Formula	Symmetry	System	Functional	Result	observed
Zr₃N₄	R3̄m	biaxial ε∥ = -1.6%, (0001) plane	DD-RSH-CAM	calculated energy gap 1.8 eV	unstrained Zr3N4 (cubic (c-Zr3N4), I-43d): band gap = 1.6 eV
Na2TlInI4	P2/m	-	r2SCAN	ρ 4.704 g/cm^3; mean nearest-neighbor separation 3.319 Å; unit-cell parameter a 8.164 Å; b lattice parameter 4.715 Å; c lattice constant 8.454 Å; cell angle beta (conventional cell) 108.8 deg	-